Computed values

clean GaAs(110) surface, C atom (bonded to H, O and 2 C) of intact adsorbed iPrOH, coverage 0.74 per nm² by PBEsol ΔSCF on r2SCAN+rVV10 geometries (remark: its lab check passed, but had no case like this) → C 1s core ionization energy (relative to the vacuum level of the surface with no adsorbate, calibrated using one experimental peak) 291.94 eV
Rh(CH2CHCH2)(CO)2* → Rh(CH2CHCH2)(CO)* + CO* step on MnP-type RhSi(011) (setting b < a < c) with Si termination and 12.6 Si atoms nm⁻² of precoverage, 1.58 nm² cell by harmonic transition-state theory on RPBE//rev-vdW-DF2 (remark: an adsorbed state may be short-lived; the barrier may be too high, as the path starts above the reactants' lowest state; the search may have missed a lower arrangement of the layer; may be too fast, as any rise to the separated fragments isn't counted) → log10 of the forward rate constant in s⁻¹ at 200 °C -0.5, log10 of the forward rate constant in s⁻¹ at 300 °C 1.7, log10 of the forward rate constant in s⁻¹ at 400 °C 3.2
copper substituted for aluminum at the coincidence-site-lattice (CSL) interface of Al3Sc(111) and Ti(0001), substituting for Al 1.2 Å from the interface plane, one solute atom per 0.87 nm², matched at 1:4 surface cells, rotated by 0°, Ti strained by -1.6% and -1.6% by r2SCAN (remark: not checked against measurements; an idealized interface, with no sites tried inside the Ti) → ΔE_seg from a substitutional site in bulk Al3Sc (negative = attractive) 0.49 eV
SiO2 on the basal planes of 4H-SiC, added C atom (bonded to 4 C at 1.61 to 1.69 Å; 5.8 Å into the 4H-SiC from the interface at the Si face (0001) of 4H-SiC) at C on Si's site (charge 0; 5.8 Å into the 4H-SiC from the interface at the Si face (0001) of 4H-SiC) in a stack by PBEsol ΔSCF on HSE06 geometries (remark: atoms' shifts narrowly missed their lab check; one small model of the interface) → C 1s CLS vs. the mean BE inside defect-free 4H-SiC 3.11 eV, initial-state (IS) core-level shift ΔEIS of C 1s, with the mean binding energy inside defect-free 4H-SiC taken as zero 3.17 eV, screening term in ΔEB(C 1s), with the mean line inside the defect-free 4H-SiC taken as zero -0.06 eV
C on O's site with added H near the interface of amorphous HfO2 on amorphous In3GaZn2O8, 2.5 Å into the amorphous In3GaZn2O8 from interface 1 by r2SCAN (remark: one site in one model; one charge is only metastable; the passivant doesn't stay bonded at the defect; includes a wider rearrangement of the stack; its depth differs with its charge; the same calculation in HSE06 missed its lab check) → (+5/+4) charge transition level above the VBM of amorphous In3GaZn2O8 3.44 eV, (+3/+2) charge transition level above the VBM of amorphous In3GaZn2O8 2.41 eV
tungstenite (tungsten disulfide) (space group P6_3/mmc), chromium substituting for tungsten by r2SCAN+rVV10 with HSE06 band edges (remark: unreliable, as a larger cell changes the relaxation energy greatly; this method missed its lab check on levels) → lattice relaxation energy for hole capture by the -1 charge state 0.12 eV
clean Cr2O3(01-12) surface, reaction Cr(CH3COO)3* + 3 H* (on O) → Cr vacancy holding 3 H + Cr(CH3COO)3(g) at a top Cr atom (originally bonded to 5 O), 1.32 nm² cell by r2SCAN+rVV10 (remark: not checked against measurements; a state may be metastable; the last uptake includes an O atom's return to its site) → E_des(etch product) 6.09 eV
SiO2 (amorphous) with 2.1 × 10¹⁴ OSiMe3/cm² and 2.1 × 10¹⁴ OH/cm², etch step (*O)3Si(OSi(CH3)3) + HF(g) + NH3(g) → (*O)2SiF(OSi(CH3)3) + *OH + NH3(g) (HF breaking the Si-O back bond, with NH3 as the proton's relay), at the Si that starts bonded to O at 1.59, O at 1.61, O at 1.65 and O at 1.65 Å, whose 1.61 Å bond breaks, 1.45 nm² cell by HSE06-D3(BJ)//r2SCAN+rVV10 (remark: not checked against measurements; a better way to the gas may need less; one patch of a glass that a learned potential made; one site of one small amorphous model) → desorption energy E_des of the volatile product 0.64 eV